Calculated properties

r2SCAN run on Hf2RhNiCu2Al2 in P-4m2, neutral Hf_Ni, 32-atom supercell finished: density of states N(E) averaged over approximately EF ± 0.4 eV = 0.580 states/eV per atom
rVV10 run on NaCl-type InP finished: density of states N(E) averaged over approximately EF ± 0.4 eV = 0.524 states/eV per atom
vdW-DF3-opt1 run on CoAuSn4 in P4/mmm finished: density of states N(E) averaged over approximately EF ± 0.4 eV = 0.523 states/eV per atom
PBEsol run on Y2CuGa in P4/mmm, Li_Ga, site fraction 1/8 finished: density of states N(E) averaged over approximately EF ± 0.4 eV = 0.772 states/eV per atom
r2SCAN run on ZrPd5Ga in P4/mmm, neutral V_Pd (12-fold site), 28-atom supercell finished: density of states N(E) averaged over approximately EF ± 0.4 eV = 0.187 states/eV per atom
PBEsol run on Cu2SnTe3 in Cm finished: density of states N(E) averaged over approximately EF ± 0.4 eV = 0.237 states/eV per atom
PBEsol run on Y2Cu2Ga in C2/m, neutral Y vacancy, 35-atom cell finished: density of states N(E) averaged over approximately EF ± 0.4 eV = 0.720 states/eV per atom
vdW-DF2 run on La4PtCu3 in Pmm2 finished: density of states N(E) averaged over approximately EF ± 0.4 eV = 1.054 states/eV per atom